First-principles data

When HfCp(NMe2)3 adsorbed on bare GaN(10-10) (adsorbed without dissociation, 0.55/nm²) is calculated with r²SCAN+rVV10 (remark: partly dissociated, with a bond stretched by over 18%; at best metastable, as a reacted form is lower in r2SCAN+rVV10), the shortest interfacial Hf-N bond, adsorbate Hf to substrate N is 2.21 Å, the shortest interfacial N-Ga bond, adsorbate N to substrate Ga is 1.95 Å, the maximum change in Hf–N bond length upon adsorption is 0.492 Å, the maximum change in Hf–C bond length upon adsorption is 0.114 Å and the maximum change in C–N bond length upon adsorption is 0.040 Å.